Computed values

Task: estimate the optB88-vdW//rev-vdW-DF2 result for the surface step MoBr4* + Si* → MoBr3* + SiBr* on an Mo(110) slab carrying 10.7 preadsorbed Si atoms per nm² (A = 1.12 nm²) (remark: the same calculation in rev-vdW-DF2 missed its lab check on clean surfaces' barriers; an adsorbed state may be short-lived).
Answer: activation barrier from the separately adsorbed reactants 0.35 eV

Task: estimate the optB88-vdW//rev-vdW-DF2 result for the surface step RuCl4* + Al* → RuCl3* + AlCl* on an Ru(0001) slab carrying 13.8 preadsorbed Al atoms per nm² (A = 1.02 nm²) (remark: the same calculation in rev-vdW-DF2 missed its lab check on clean surfaces' barriers; the surface itself rearranges; the barrier may be too low, as DFT didn't follow the whole path).
Answer: activation barrier from the separately adsorbed reactants 0.89 eV and energy of the transition state less that on the clean surface, both relative to the gas 1.35 eV

Q: What does rev-vdW-DF2 give for the surface step Rh(chd)* + O* → Rh(cyclo[CH2CHCHCHCHCH])* + OH* on the Rh(100) surface (chd: 1,3-cyclohexadiene) (remark: this method missed its lab check; a lower path, on which other bonds change too, may exist)?
A: The activation barrier from the separately adsorbed reactants is 0.98 eV.

Task: estimate the rev-vdW-DF2 result for the surface step NH3* + O* ⟶ NH2* + OH* on Mo5Si3(110) terminated by Si (remark: this method missed its lab check; the barrier may be too low, as DFT didn't follow the whole path).
Answer: activation barrier from the separately adsorbed reactants 0.88 eV

Task: estimate the RPBE//rev-vdW-DF2 result for the reaction Ni(CH2CHCH2)* + H* → Ni* + CH3CHCH2* on Ni/Si-terminated NiSi(010) (axes b < a < c).
Answer: activation barrier from the separately adsorbed reactants 0.99 eV

Q: What does optB88-vdW//rev-vdW-DF2 give for the surface step NH3* + I* ⟶ NH2* + HI* on Ni2Al3(10-11) terminated by Al (remark: the same calculation in rev-vdW-DF2 missed its lab check; the path's real top is probably higher; only an estimate, as no saddle converged)?
A: The activation barrier from the separately adsorbed reactants is 1.95 eV.

Task: estimate the RPBE//rev-vdW-DF2 result for the reaction MoBr4* + H* → MoBr3* + HBr* on Si-terminated Mo3Si(110) precovered with 14.8 H per nm² (1.35 nm² cell) (remark: the layer rearranges into a higher form than its reference, and a lower one may exist; an adsorbed state may be short-lived; the barrier may be too high, as the path starts above the reactants' lowest state).
Answer: activation barrier from the separately adsorbed reactants 1.95 eV

Task: estimate the RPBE//rev-vdW-DF2 result for the elementary step MoF5* + H* → MoF4* + HF* on β-Mo2N(001) with mixed Mo/N termination (remark: the path's real top is probably higher; only an estimate, as no saddle converged).
Answer: activation barrier from the separately adsorbed reactants 1.55 eV

Task: estimate the r2SCAN+rVV10//rev-vdW-DF2 result for the reaction Al(CH3)* + H* → Al* + CH4* on Al/Cu-terminated η2-CuAl(001) (axes b < c < a) (remark: the same calculation in rev-vdW-DF2 missed its lab check; a lower minimum lies just before the saddle).
Answer: activation barrier from the separately adsorbed reactants 1.28 eV

Task: estimate the RPBE//rev-vdW-DF2 result for c-[CCCH2CH2CH(O)CCH2CH]* + O* → c-[CCCH2CH2CH(O)CCHCH]* + OH* on Ir(100).
Answer: activation barrier from the separately adsorbed reactants 1.14 eV

Q: What does RPBE//rev-vdW-DF2 give for the surface step HCOOH* + Br* → HCOO* + HBr* on the (110) face of tungsten?
A: The activation barrier from the separately adsorbed reactants is 1.39 eV.

Task: estimate the optB88-vdW//rev-vdW-DF2 result for the reaction HfCpNCl* + H* → HfCpN* + HCl* on Hf/N-terminated HfN(100) (remark: the same calculation in rev-vdW-DF2 missed its lab check; only an estimate, as no saddle converged; a reactant or product has no intact minimum).
Answer: activation barrier from the separately adsorbed reactants 3.71 eV

Q: What does optB88-vdW//rev-vdW-DF2 give for c-[C(CH2O)CHCHCHCH]* + O* → c-[C(CHO)CHCHCHCH]* + OH* on Pt(111) (remark: the same calculation in rev-vdW-DF2 missed its lab check)?
A: The activation barrier from the separately adsorbed reactants is 1.20 eV.

Q: What does RPBE//rev-vdW-DF2 give for the surface reaction Al(C2H5)2(ads) + RuCl4(ads) → Al(C2H5)2Cl(ads) + RuCl3(ads) on Al/Ru-terminated RuAl(110)?
A: The activation barrier from the separately adsorbed reactants is 0.87 eV.

Q: What does r2SCAN+rVV10//rev-vdW-DF2 give for the reaction SiH4* + F* → SiH3* + HF* on Si-terminated NbSi2(10-12) precovered with 16.3 F per nm² (1.53 nm² cell) (remark: the same calculation in rev-vdW-DF2 missed its lab check on clean surfaces' barriers; the surface itself rearranges; it may split as it lands; the layer rearranges into a higher form than its reference, and a lower one may exist; the layer has a lower arrangement that the search missed; may include a further rebuilding of the surface; only an estimate, as no saddle converged)?
A: The activation barrier from the separately adsorbed reactants is 2.98 eV.

Task: estimate the rev-vdW-DF2 result for the reaction Ni(tmeda)Cl* + AlH3Cl* → NiH(tmeda)Cl* + AlH2Cl* on Al-terminated NiAl(100) (tmeda: tetramethylethylenediamine) (remark: this method missed its lab check).
Answer: activation barrier from the separately adsorbed reactants 0.11 eV